First-principles data

| Compound | Symmetry | System | Functional | Remark | Result |
|---|---|---|---|---|---|
| H interstitial in amorphous In-Zn-O (In:Zn = 1:1) | - | 162-atom sample no. 6, Fermi level at the conduction band minimum, against ½H2 | HISS | a learned potential made the glass; not checked against measurements | formation energy at the most stable site in charge state +1 -0.86 eV; most-stable-site formation energy (charge -1, only hydridic H counted at -1) 0.22 eV |
| gaseous SnCl2(OiPr) | - | name: dichloro(isopropoxo)tin | binary-encounter-Bethe (BEB) theory on Hartree-Fock orbitals with an ωB97M-V threshold | not checked against measurements | total ionisation cross section σ_ion for 10 eV electrons 0.0915 Å²; total ionisation cross section σ_ion for 12 eV electrons 0.294 Å²; total ionisation cross section σ_ion for 15 eV electrons 1.84 Å²; total ionisation cross section σ_ion for 20 eV electrons 6.06 Å²; total ionisation cross section σ_ion for 30 eV electrons 12.1 Å²; total ionisation cross section σ_ion for 50 eV electrons 17.3 Å² |
| surface reaction SiBr2CH3* → CH3* + SiBr2* on the Si termination of TiSi(210) indexed with b < c < a | - | - | optB88-vdW//rev-vdW-DF2 | the same calculation in rev-vdW-DF2 missed its lab check | activation energy from the adsorbed reactant 1.40 eV |
| gas-phase reaction Ti(iPr)Cl3 → TiHCl3 + propene | - | - | r²SCAN-D4//PBE0-D3(BJ) | not checked against measurements; the saddle lies below the separated products | ΔH‡ (298 K), one step 133.8 kJ/mol |
| CH3C(CH3)O on the Si-terminated C49-TiSi2(021) surface (a < c < b) | - | - | rev-vdW-DF2 | this method missed its lab check on binding energies; the surface itself rearranges | ΔG of adsorption at 200 °C and a pressure of 10 Pa, harmonic adsorbate model -0.05 eV; ΔG of adsorption at 300 °C and a pressure of 10 Pa, harmonic adsorbate model 0.24 eV; ΔG of adsorption at 400 °C and a pressure of 10 Pa, harmonic adsorbate model 0.53 eV |
| monoclinic Hf0.5Zr0.5O2 (P21/c) alloyed with Ce at 6.25% of the metal sites | - | clamped to the polar phase's (001) plane at 0% biaxial strain, in its own lowest orientation, one quasi-random Hf15Zr15Ce2O64 cell | DFT (LDA) | not checked against measurements | total energy difference with respect to the Pca2_1 ferroelectric film -24.0 meV per formula unit |
| loss of one F atom from adsorbed AlHF to the Al/Co-terminated CoAl(110) surface, leaving AlH* and F* | - | - | harmonic transition-state theory on r²SCAN+rVV10//rev-vdW-DF2 | the same calculation in rev-vdW-DF2 missed its lab check on barriers; the slab's lower magnetic state isn't used | base-10 logarithm of the forward reaction rate constant in s⁻¹ at 200 °C -5.0; base-10 logarithm of the forward reaction rate constant in s⁻¹ at 300 °C -1.9; base-10 logarithm of the forward reaction rate constant in s⁻¹ at 400 °C 0.3; 300 °C reverse rate constant per site at unit coverages, log10(k/s⁻¹) 11.5 |
| bare TiN(100) surface | - | reaction C4H12NSi* + H2O → C4H13NOSi + H* at a full inhibitor layer of bis(dimethylamino)dimethylsilane (bound by SiMe2(NMe2)2 → SiC4H12N* + C2H6N*; 1.1 per nm²), 1.78 nm² cell, gas at 10 Pa | transition-state theory on rev-vdW-DF2//r²SCAN+rVV10 | r2SCAN+rVV10 missed its lab check on layers' densities and losses; from a constrained structure, not a true saddle; its electronic state is in doubt; with estimated vibrations | lg of the reactive collision probability at the surface at 250 °C -18.8 |
| CaPd5 | P6/mmm, hexagonal | averaged over orientations, single crystal with fully diffuse surfaces | RPBE + a Boltzmann size-effect model | not checked against measurements; its bulk resistivity comes from a calculation that missed its lab check | ρ(295 K) of a square wire, w = h = 5 nm 44.0 μΩ-cm; ρ(295 K) of a square wire, w = h = 10 nm 32.5 μΩ-cm; ρ(295 K) of a square wire, w = h = 20 nm 26.8 μΩ-cm; ρ(295 K) of a square wire, w = h = 50 nm 23.5 μΩ-cm |
| gas-phase dissociation Mg(NEtMe)(OH) → Mg(NEtMe) + OH | - | - | B2GP-PLYP-D3(BJ)//ωB97X-D3(BJ) | not checked against measurements | energy required to break the bond at T = 0 K 4.67 eV |
| gaseous Mo(CO)5(PH3) | - | name: pentacarbonyl(phosphine)molybdenum | ωB97M-V//ωB97X-D3(BJ) | - | energy of the optimised cation relative to the vertically ionised molecule -0.36 eV |
| 2H-AlN | - | missing Al atom next to C replacing N, charge -1, spin 1/2, about Cs symmetry, nucleus: N with 3 Al at 1.87 to 1.89 Å, with the most spin | r²SCAN on HSE06 geometries | this charge is never the stable one | ¹⁴N quadrupole coupling constant e²qQ/h 4.86 MHz; ∫(ρ↑ − ρ↓) dV over the atom's Voronoi cell 0.740 electrons |
| HfSiO4 | I41/amd | vacancy of Hf, net spin 1 μB at charge +1 and 0 μB at charge 0 | HISS | such values missed their lab check | spectral width of the emission at T = 0 K (e⁻ capture, initial q = +1) 0.66 eV |
| tetragonal (P42/nmc) Hf0.5Zr0.5O2 with La on 6.25% of the cation sites and compensating vacancies on 1.56% of the O sites | - | clamped to the polar phase's (111) plane at -1% biaxial strain, in its own lowest orientation, one quasi-random Hf15Zr15La2O63 cell | DFT-PBEsol | the same calculation in r2SCAN+rVV10 missed its lab check; the tetragonal cell is distorted, and is tetragonal only on average | total energy difference with respect to the Pca2_1 ferroelectric film 7.3 meV per formula unit |
| amorphous Si4O5N2 | - | reaction Si-N + H2O → Si-OH + H-N of one molecule with one Si-N bond, at one 1.73 Å bond picked as typical, with the attacked Si bonded to 2 O and 2 N, and the leaving N to 3 Si at angles of 131° and 131° to the bond | PBE0-D3(BJ) on r²SCAN+rVV10 geometries | not checked against measurements; a learned potential made the glass | insertion energy of the intact molecule from the gas phase to a site beside the bond in the empty glass -0.60 eV |
| gas-phase dissociative ionization e⁻ + ScH(NHMe)2 → ScH(NHMe) + NHMe⁺ (rearranged) + 2 e⁻ | - | - | PBE0-D3(BJ)//ωB97X-D3(BJ) | not checked against measurements | thermochemical threshold at 0 K 10.05 eV |
| ordered Hf0.5Zr0.5O2 | Pc, monoclinic | H at an interstitial site next to Sr replacing Hf, polar orthorhombic phase, Hf and Zr in alternate (001) planes, charge -1, C1 symmetry | HSE06 at r²SCAN's lattice | - | hydrogen–oxygen bond distance in the defect center 0.967 Å; H...O separation between the hydrogen of the defect and the closest acceptor it points towards 1.956 Å |
| the gas-phase dissociation AlCl2(SH) → AlCl2 + SH | - | - | CCSD(T)//ωB97X-D3(BJ) | not checked against measurements | energy required to break the bond at T = 0 K 4.00 eV |
| Al3O3N (amorphous) | - | reaction Al-N + H2O → Al-OH + H-N of one molecule with one Al-N bond, at one 1.78 Å bond picked as typical, with the attacked Al bonded to 2 O and 2 N, and the leaving N to 4 Al at angles of 94°, 110° and 116° to the bond | PBE0-D3(BJ) on r²SCAN+rVV10 geometries | a learned potential made the glass; the attacked bond doesn't fully break; a higher saddle may lie on the way | theoretical electronic gap of the cell at k = 0 in the transition state (TS) 5.49 eV |
| amorphous Al2O3 surface bearing 7.2 OH groups per nm² | - | SiHCl3 adsorbed, 1.11 nm² cell | transition-state theory on HSE06-D3(BJ)//r²SCAN+rVV10 | not checked against measurements; includes a surface proton's move; one patch of a glass that a learned potential made; the slab has a lower form | activation energy for molecular desorption from the Arrhenius equation at 250 °C 1.05 eV; log10 of the molecular desorption rate constant in s⁻¹ at 150 °C 5.1; log10 of the molecular desorption rate constant in s⁻¹ at 250 °C 7.5; log10 of the molecular desorption rate constant in s⁻¹ at 350 °C 9.1; log10 of the molecular desorption rate constant in s⁻¹ at 450 °C 10.2 |
| gaseous Cr(CO)6⁻ | - | doublet, anion of: hexacarbonylchromium | ωB97X-D3(BJ) | - | zero point energy (ZPE) 1.315 eV |
| W((CH3)3CN)2 adsorbed on W(110) | - | - | r²SCAN+rVV10//rev-vdW-DF2 | the same calculation in rev-vdW-DF2 missed its lab check | E_f (vs. W(s), CH4(g), NH3(g), H2(g)) 3.75 eV |
| H-transfer step from adsorbed CH3NC(CH3)NCH2 to the Ir(111) surface, CH3NC(CH3)NCH2* → CH3NC(CH3)NCH* + H* | - | - | rev-vdW-DF2 | not checked against measurements | reaction energy with each species adsorbed separately 0.12 eV |
| HfBr3 | P63/mcm, hexagonal | - | RPBE//rev-vdW-DF2 | not checked against measurements; has imaginary modes; open d shells are described poorly without a U | E_f (from solid Hf and Br₂ gas) -1.28 eV/atom |